Simulation summary

compound  symmetry  theory  result
sodium vanadium fluoride Na2VF5  C2/c, No. 15  r2SCAN+U  E_above_hull 2 meV atom⁻¹; crystal density 3.01 g/cm^3
La2FeGaO6  P21/c  r2SCAN+U  pressure coefficient of the band gap dE_g/dP -7.5 meV/GPa; calculated bandgap volume deformation potential αV 1.31 eV; calculated dE_g^dir/d ln V 1.31 eV; log-log slope of magnetic moment versus volume 0.03; modulus of hydrostatic compression 176 GPa